First-principles data

chalcopyrite lithium indium diselenide, gap: G0W0, wavelength: 589, thickness: 500 by r2SCAN with independent particles and G0W0's gap, at 589 nm => n at 589 nm (for ħω < direct E_g) 2.36, double refraction at 589 nm (if that is longer than the direct-gap wavelength) 0.010
monoclinic Na8CeZr3O12 (C2), gap: HSE06, wavelength: 589, thickness: 500 by r2SCAN with independent particles and HSE06's gap, at 589 nm => n at 589 nm (for ħω < direct E_g) 1.83, double refraction at 589 nm (if that is longer than the direct-gap wavelength) 0.090
triclinic Rb5GeO3(NH)(NH2) (P-1), gap: HSE06, wavelength: 589, thickness: 500 by r2SCAN with independent particles and HSE06's gap, at 589 nm => n at 589 nm (for ħω < direct E_g) 1.69, double refraction at 589 nm (if that is longer than the direct-gap wavelength) 0.046